Calculated properties

orthorhombic WOI3 in #71
functional: r2SCAN, of the electrons alone, at long wavelengths
real part of the refractive index: 2.971
optical anisotropy Δn: 1.196

tetragonal GeSi2O6 in #136
functional: r2SCAN, of the electrons alone
real part of the refractive index: 1.868
optical anisotropy Δn: 0.060